{"formula": "Sn2Si5Ge", "sg": "P3m1", "case": "+1% strain applied along the [11-20] axis", "xc": "GFN1-xTB (tight binding)", "E_strain [meV atom⁻¹]": 0.502, "axial stress under uniaxial loading (tensile positive) [GPa]": 0.692}